## Y2Ge3N4O3 [P-421m], (100) surface plane, 3.9 Å slab
GW (G0W0@r2SCAN) results
computed Eg^dir: 4.231 eV